| crystal | theory | remark | result |
|---|---|---|---|
| melt-quenched amorphous Ge22Sb43Te35 | r2SCAN+rVV10 | a learned potential made the glass; this method failed its lab check; its conductivities tend to be low | AF thermal conductivity at 100 K 0.151 W/(m K); AF thermal conductivity at 150 K 0.157 W/(m K); AF thermal conductivity at 200 K 0.160 W/(m K); AF thermal conductivity at 250 K 0.161 W/(m K); AF thermal conductivity at 400 K 0.162 W/(m K); AF thermal conductivity at 500 K 0.162 W/(m K) |
| melt-quenched amorphous 47ZnO·21SiO2·17SnO2·15WO3 | r2SCAN+rVV10 | a learned potential made the glass; this method failed its lab check; its conductivities tend to be low | AF thermal conductivity at 100 K 0.382 W/(m K); AF thermal conductivity at 150 K 0.492 W/(m K); AF thermal conductivity at 200 K 0.562 W/(m K); AF thermal conductivity at 250 K 0.610 W/(m K); AF thermal conductivity at 400 K 0.689 W/(m K); AF thermal conductivity at 500 K 0.715 W/(m K) |
| amorphous C56B35N9 at 2.720 g/cm³ | r2SCAN+rVV10 | a learned potential made the glass; this method failed its lab check; its conductivities tend to be low | AF thermal conductivity at 600 K 2.86 W/(m K) |
| amorphous Hf54Zr27Y10Si9 oxide | r2SCAN+rVV10 | a learned potential made the glass; this method failed its lab check; its conductivities tend to be low | AF thermal conductivity at 100 K 0.416 W/(m K); AF thermal conductivity at 150 K 0.578 W/(m K); AF thermal conductivity at 200 K 0.697 W/(m K); AF thermal conductivity at 250 K 0.783 W/(m K); AF thermal conductivity at 400 K 0.920 W/(m K); AF thermal conductivity at 500 K 0.962 W/(m K) |
| melt-quenched amorphous Ge31As25Sb13Te31 | r2SCAN+rVV10 | a learned potential made the glass; this method failed its lab check; its conductivities tend to be low | AF thermal conductivity at 600 K 0.164 W/(m K) |
| melt-quenched amorphous 55SiO2·36CaO·9MgO | r2SCAN+rVV10 | a learned potential made the glass; this method failed its lab check; its conductivities tend to be low | AF thermal conductivity at 100 K 0.454 W/(m K); AF thermal conductivity at 150 K 0.613 W/(m K); AF thermal conductivity at 200 K 0.714 W/(m K); AF thermal conductivity at 250 K 0.782 W/(m K); AF thermal conductivity at 400 K 0.896 W/(m K); AF thermal conductivity at 500 K 0.936 W/(m K) |
| melt-quenched amorphous Ge23Se77 | r2SCAN+rVV10 | a learned potential made the glass; this method failed its lab check; its conductivities tend to be low | AF thermal conductivity at 600 K 0.143 W/(m K) |
| melt-quenched amorphous 60.2Ta2O5·25Al2O3·14.8HfO2 | r2SCAN+rVV10 | a learned potential made the glass; this method failed its lab check; its conductivities tend to be low | AF thermal conductivity at 600 K 0.825 W/(m K) |